Calculated properties

crystal, space group, system, functional, remark, result
"hydroxylated monoclinic HfO2(-111) surface (2.3 terminal OH/nm², 2.3 bridging OH/nm²)", -, "Br atom (bonded to Si) of intact adsorbed SiBr4, 0.76 nm⁻² coverage", r2SCAN+rVV10, "partly dissociated, with a bond stretched by over 18%; at best metastable, as a reacted form is lower", r(Br-Si) 2.30 angstrom; height above the topmost non-hydrogen atom of the adsorbate-free surface 2.9 angstrom
amorphous indium gallium zinc oxide with an atomic ratio of In:Ga:Zn = 2:3:1, -, "O atom (bonded to 2 In and 1 Ga; 2.46 Å from the defect) at an O vacancy holding one H (charge -1; as H on metal; the missing O was bonded to 3 In and 1 Ga; nearest metals Ga at 2.0 Å, In at 2.3 Å, In at 2.3 Å, In at 2.4 Å and Ga at 2.8 Å)", HSE06 on r2SCAN geometries, "such values missed their lab check; a learned potential made the glass; it may ionize in a larger cell; metals trap two of the electrons, and in HSE06 such forms are almost never as stable as charge +1; includes a lasting rearrangement of the glass; the sign means little, as η is near 1", C_Q(¹⁷O) -2.43 MHz
the reaction SiH3N(CH3)2* → N(CH3)2* + SiH3* on Co/Si-terminated CoSi(100) precovered with 13.7 Si per nm², -, 1.17 nm² cell, optB88-vdW//rev-vdW-DF2, the same calculation in rev-vdW-DF2 missed its lab check on clean surfaces' barriers; it binds differently on the clean surface, "change in apparent activation energy relative to the clean surface, both measured from the gas phase 0.41 eV"
isolated slab with 6 metal-atom layers built from bulk ferroelectric Pca21 Hf0.5Zr0.5O2 in the (010) orientation, -, "polar axis c, Hf and Zr in alternate planes, 2×1 cell, bare, doped with 1 Ti for Hf per 53 Å² cell, dopants in the middle layers", PBEsol on r2SCAN+rVV10 geometries, not checked against measurements, solution energy relative to rutile TiO2 and monoclinic HfO2 0.061 eV per Ti; absolute change on doping in the vacuum-level difference between the two faces 0.20 eV
free-standing (11-20) film of 12 cation layers cut from hexagonal (P-3m1) La2O3, -, "hkl relative to a 3.9 Å × 3.9 Å × 6.1 Å cell, unpassivated", r2SCAN+rVV10, not checked against measurements, ⟨d_bond⟩ in cation layer 1 from the surface (both faces averaged) 2.330 angstrom; ⟨d_bond⟩ in cation layer 2 from the surface (both faces averaged) 2.465 angstrom; ⟨d_bond⟩ in cation layer 3 from the surface (both faces averaged) 2.454 angstrom; ⟨d_bond⟩ in cation layer 4 from the surface (both faces averaged) 2.444 angstrom; ⟨d_bond⟩ in cation layer 5 from the surface (both faces averaged) 2.450 angstrom; ⟨d_bond⟩ in cation layer 6 from the surface (both faces averaged) 2.451 angstrom
V_Ga near the interface of SiO2 on polar GaN surfaces, -, "d = 3.3 Å into GaN, interface 1: Ga-polar GaN(0001)/SiO2", TASK, one site in one model; shallow levels aren't counted; the defect moves or rebonds away from this site, lowest-energy charge state with the Fermi level at the GaN valence band edge 3 e; most stable defect charge when the Fermi energy is at the bottom of the GaN conduction band -3 e
elementary step SiH2Cl2* → SiHCl2* + H* on the Si termination of NiSi2(111) at 8.7 nm⁻² Cl precoverage, -, 1.15 nm² surface supercell, harmonic transition-state theory on r2SCAN+rVV10//rev-vdW-DF2, the same calculation in rev-vdW-DF2 missed its lab check on clean surfaces' barriers; the surface itself rearranges; an adsorbed state may be short-lived, "lg(k_rev/s⁻¹) at 300 °C, site-normalised, unit coverages 4.6"
cubic ordered Mg0.25Zn0.75Se, P-43m, "Re incorporated on the Mg sublattice (Re_Mg), ordered alloy", G₀W₀@r2SCAN + r2SCAN relaxation energies, "spin-orbit coupling matters here, and is left out; less sure for a partly filled d or f shell; the host's gap may be too narrow; not converged with the cell's size; not checked against measurements", (2+/+) thermodynamic transition level above the valence band edge 1.04 eV
Se-doped wurtzite Zn0.67Mg0.33O (4.17% anion substitution), -, "σ = 0, single SQS configuration, Zn32Mg16O46Se2", LDA, not checked against measurements, electromechanical coupling factor kt² 12.6 %
bixbyite In2O3, -, "defect pair of the In vacancy and N incorporated on the O sublattice (V_In–N_O), charge 0, C1 symmetry, local vibrational mode: the highest of 2, mainly a stretch of O-N", HSE06 at r2SCAN's lattice, "its lab check passed, but had no case like this", vibrational frequency in the harmonic approximation 1555 cm-1
In–As oxidation by Br2(aq) in InAs modeled as the In(OH)2(H2O)-AsH2 cluster, -, "3 more waters included explicitly, 1 mol dm⁻³ etchant, oxidation proceeds stepwise", r2SCAN-D4/SMD//B3LYP-D4, "this method missed its lab check; the change with temperature is unreliable; rough, as its top isn't a saddle; the metal has fewer neighbors than in many solids, so may react far more easily than its film; the metal may hold too few waters; ωB97M-V's barriers on metals are below measured ones", "log₁₀(k_TST/s⁻¹) per bond (80 °C, [etchant] = 1 M) 10.8"
cubic ordered Ga0.75Al0.25P, P-43m, "Zr incorporated on the Ga sublattice (Zr_Ga), chemically ordered alloy, growth conditions giving the lowest formation energy, Δμ(Zr) = -2.08 eV, Δμ(Ga) = 0 eV with respect to elemental Zr and Ga", r2SCAN with HSE06 band edges, the defect may not keep this charge in a larger cell; not checked against measurements, "formation energy (charge -2, Fermi level at VBM) 7.94 eV"
4H-SiC, P63mc, "B on Si's site next to vanadium (V, which isn't a vacancy) on Si's site, 4H polytype, charge -1, spin 1/2, on the hexagonal site of Si and the quasi-cubic site of Si, about C1 symmetry, nucleus: B with 4 C at 1.73 to 1.79 Å, part of the defect, 3.0 Å from the atom with the most spin", r2SCAN on HSE06 geometries, -, ¹¹B quadrupolar coupling constant C_Q 0.27 MHz; Voronoi spin population of the atom 0.016 electrons
GaN(0001) with three Cl for every four top Ga atoms, -, "etch step *GaCl + HCl(g) → *GaCl-Cl + H (on 1 N), where Cl is shared with Ga and Ga (HCl splitting its H-Cl bond), Ga site, starting bonds (Å): N 1.94, N 1.95, N 1.97, Cl 2.17, cell 1.05 nm²", rev-vdW-DF2//r2SCAN+rVV10, not checked against measurements; the polar slab has an unscreened field, adsorption energy before reaction (negative if bound) -0.18 eV; ΔE from the separated reactants to the product 0.97 eV
polar orthorhombic (Pca21) Hf0.5Zr0.5O2 with Pr on 12.5% of the cation sites and compensating vacancies on 3.12% of the O sites, -, "stress-free, one quasi-random Hf14Zr14Pr4O62 cell, single domain, axis 1 the long one and 3 along the polarization as counted from fluorite", LDA, not checked against measurements, "piezoelectric strain constant d33 -3.1 pm/V; piezoelectric strain constant d31 1.8 pm/V; piezoelectric strain constant d32 -2.7 pm/V; piezoelectric strain constant d15 3.6 pm/V; piezoelectric strain constant d24 12.4 pm/V; d33,f piezo coefficient of a clamped thin film (c-axis direction) -3.45 pm/V"
the aqueous cleavage of the Al-As bond of AlCl2(H2O)-AsH2 (a cluster model of AlAs) by H3PO4, -, "3 further explicit waters, etchant at 1 mol/L, a path on which the metal first binds the new group", ωB97M-V/SMD//B3LYP-D4, "this method missed its lab check; the metal has fewer neighbors than in many solids, so may react far more easily than its film; the metal may hold too few waters; ωB97M-V's barriers on metals are below measured ones", ΔE‡_elec(gas) contribution to ΔG‡ (25 °C) 52.3 kJ mol⁻¹; contribution of implicit solvation to the free energy of activation at 25 °C -11.8 kJ mol⁻¹; ΔZPE‡ at 25 °C 5.4 kJ mol⁻¹; thermal enthalpy part of the Gibbs energy barrier at 25 °C -3.7 kJ mol⁻¹; contribution of the entropy of activation to ΔG‡ at 25 °C (−TΔS‡) 9.0 kJ mol⁻¹